Computed values

InAl₃P₄ (P4̄3m), substitutional W on the Al site, ordered phase of the alloy by DD-RSH-CAM => zero phonon line (hole capture at charge 0) 1.50 eV, relaxation energy (hole capture at charge 0) 0.20 eV, mean phonon energy (hole capture at charge 0) 40 meV, lower bound on the Huang Rhys factor (hole capture at charge 0) 4.9, classical barrier to nonradiative capture (hole capture at charge 0) 2.15 eV, emission peak if radiative (hole capture at charge 0) 1.30 eV
hexagonal boron nitride, interstitial Cu by DD-RSH-CAM (remark: a lower state may be missing; a charge may not be stable; this method missed its lab check on levels) => zero phonon line (hole capture at charge 0) 5.36 eV, relaxation energy (hole capture at charge 0) 1.31 eV, mean phonon energy (hole capture at charge 0) 92 meV, classical barrier to nonradiative capture (hole capture at charge 0) 3.14 eV, emission peak if radiative (hole capture at charge 0) 4.05 eV, emission width at 300 K (hole capture at charge 0) 0.84 eV